Simulation summary

solid Os(C8H10O)(acac)2 (C8H10O has SMILES C1=CC2CC=CC(C1)O2), molecular crystal, P-1 symmetry, primitive-cell Z = 2, hypothetical structure with the Ru analogue as template
functional: PBE0-D4//rev-vdW-DF2
remark: the same calculation in rev-vdW-DF2 missed its lab check on differences between like compounds; melting and decomposition are ignored; this method overstates metal-organics' vapor pressures, on average over tenfold
log10 of the vapor pressure in Pa (25 °C): -3.1
log10 of the vapor pressure in Pa (125 °C): 2.2
log10 of the vapor pressure in Pa (175 °C): 4.0
log10 of the vapor pressure in Pa (225 °C): 5.4
sublimation temperature at a vapor pressure of 1 Torr: 395 K